Calculated properties

orthorhombic intermetallic CsSrCu8 [Cmcm, no. 63] by PBE => net spin moment 0.00 μB per atom
cubic H2La by r²SCAN+rVV10 => net spin moment 0.00 μB per atom
orthorhombic holmium yttrium chloride (HoYCl6) [F222, no. 22] by r²SCAN+rVV10 (remark: 4f moments left out) => net spin moment 0.00 μB per atom
Cs3HF2 [I4/mmm] by r²SCAN+rVV10 => net spin moment 0.00 μB per atom
monoclinic rubidium sodium barium fluoride (RbNaBa2F6) [P21/c, no. 14] by r²SCAN => net spin moment 0.00 μB per atom
anti-PbCl2-type Cs2S by r²SCAN+rVV10 => net spin moment 0.00 μB per atom
tetragonal intermetallic CaLuPd2 [P4/mmm, no. 123] by r²SCAN => net spin moment 0.00 μB per atom
cubic cadmium scandium oxide (CdSc2O4) [Fd-3m, no. 227] by LDA => net spin moment 0.00 μB per atom
cubic FHoO [F-43m, no. 216] by r²SCAN (remark: 4f moments left out) => net spin moment 0.00 μB per atom
rhombohedral barium actinium telluride (BaAcTe2) [R-3m, no. 166] by r²SCAN => net spin moment 0.00 μB per atom
tetragonal I2Mg3Te2 [P-4m2, no. 115] by r²SCAN+rVV10 => net spin moment 0.00 μB per atom
orthorhombic barium gold tin sulfide (BaAu2SnS4) [I222, no. 23] by r²SCAN+rVV10 => net spin moment 0.00 μB per atom
orthorhombic cesium lead chloride (CsPb2Cl5) [Cmmm, no. 65] by r²SCAN+rVV10 => net spin moment 0.00 μB per atom
hexagonal GeTe [P63mc, no. 186] by r²SCAN+rVV10 => net spin moment 0.00 μB per atom
ZrAs2O7 [P21] by r²SCAN => net spin moment 0.00 μB per atom
AgCrO4 [Cmcm] by r²SCAN+U => net spin moment 0.00 μB per atom
hexagonal HSeY [P-6m2, no. 187] by r²SCAN+rVV10 => net spin moment 0.00 μB per atom
β-BH4Na [P42/nmc, no. 137] by r²SCAN => net spin moment 0.00 μB per atom
trigonal hafnium gallium carbide (Hf2Ga2C) [P-3m1, no. 164] by r²SCAN => net spin moment 0.00 μB per atom
monoclinic rubidium tin oxide (Rb2SnO2) [P21/c, no. 14] by r²SCAN+rVV10 => net spin moment 0.00 μB per atom
monoclinic CLiNaO3 [C2/m, no. 12] by r²SCAN => net spin moment 0.00 μB per atom
tetragonal GeSTh [P4/nmm, no. 129] by r²SCAN => net spin moment 0.00 μB per atom
tetragonal lutetium copper silicide (LuCu2Si2) [I4/mmm, no. 139] by r²SCAN => net spin moment 0.00 μB per atom
hexagonal barium iridium boride (BaIrB) [P63/mmc, no. 194] by r²SCAN => net spin moment 0.00 μB per atom